cation-deficient rocksalt ZnO with 12.5% Sc and 6.25% compensating vacancies on the cation sublattice, stress-free, Zn₃₉Sc₆O₄₈ SQS supercell, one configuration; DFT (PBEsol) (remark: the same calculation in r2SCAN+rVV10 missed its lab check); energy relative to the wurtzite phase 73.7 meV per formula unit
Al₀.₇₅Sc₀.₂₅N:Ca,Si (2.08 and 2.08 cat%, respectively), layered hexagonal structure with the layers fixed flat, stress-free, Al₃₄Sc₁₂SiCaN₄₈ SQS supercell, one configuration; r2SCAN+rVV10 (remark: not checked against measurements); energy relative to the wurtzite phase 124.9 meV per formula unit
Na/Ga co-doped rocksalt ZnO with 16.7% Na and 16.7% Ga on the cation sites, stress-free, Zn₃₂Na₈Ga₈O₄₈ SQS supercell, one configuration; HSE06 on r2SCAN+rVV10 geometries (remark: the same calculation in r2SCAN+rVV10 missed its lab check); energy relative to the wurtzite phase 126.6 meV per formula unit
h-BN-like GaN with 4.17% Dy substitution on the cation sublattice, layers constrained to be planar, stress-free, Ga₄₆Dy₂N₄₈ SQS supercell, one configuration; r2SCAN+rVV10 (remark: not checked against measurements); energy relative to the wurtzite phase 456.7 meV per formula unit
Hf-doped zinc-blende Zn₀.₆₇Mg₀.₃₃O (4.17% of cation sites) with 4.17% compensating cation vacancies, stress-free, Zn₂₈Mg₁₆Hf₂O₄₈ SQS supercell, one configuration; DFT (PBEsol) (remark: not checked against measurements); energy relative to the wurtzite phase 33.8 meV per formula unit
oxygen-deficient layered hexagonal Zn₀.₆₇Mg₀.₃₃O (no buckling allowed) with Li at a cation fraction of 8.33% compensated by vacancies at 4.17% of the oxygen positions, stress-free, Zn₂₈Mg₁₆Li₄O₄₆ SQS supercell, one configuration; r2SCAN+rVV10 (remark: not checked against measurements); energy relative to the wurtzite phase 23.8 meV per formula unit
rock salt GaN with Be on 4.17% of the cation sites and Si on 4.17% of the cation sites, stress-free, one quasi-random Ga44Be2Si2N48 cell; HSE06 on r2SCAN+rVV10 geometries (remark: the same calculation in r2SCAN+rVV10 missed its lab check); energy relative to the wurtzite phase 953.6 meV per formula unit
layered hexagonal (held flat) GaN with Be on 12.5% of the cation sites and Ge on 12.5% of the cation sites, stress-free, one quasi-random Ga36Be6Ge6N48 cell; DFT-LDA (remark: not checked against measurements); energy relative to the wurtzite phase 452.2 meV per formula unit
AlN:Mg,V (8.33 and 4.17 cat%, respectively), layered hexagonal structure with the layers fixed flat, stress-free, Al₄₂Mg₄V₂N₄₈ SQS supercell, one configuration; r2SCAN+rVV10 (remark: not checked against measurements); energy relative to the wurtzite phase 165.6 meV per formula unit
rock salt Zn0.67Mg0.33O with La on 8.33% of the cation sites and compensating vacancies on 4.17% of the cation sites, stress-free, one quasi-random Zn26Mg16La4O48 cell; r2SCAN+rVV10 (remark: this method missed its lab check; a harder search found a lower structure); energy relative to the wurtzite phase 33.1 meV per formula unit
layered hexagonal (held flat) AlN with Mg on 12.5% of the cation sites and Zr on 12.5% of the cation sites, with the dopants filling whole columns along c, no external stress, supercell composition Al₃₆Mg₆Zr₆N₄₈; r2SCAN meta-GGA (remark: not checked against measurements); energy relative to the wurtzite phase 163.1 meV per formula unit
Mg-doped zinc-blende ZnS (41.7% of cations replaced), stress-free, Zn₂₈Mg₂₀S₄₈ SQS supercell, one configuration; DFT (PBEsol) (remark: not checked against measurements); energy relative to the wurtzite phase 2.3 meV per formula unit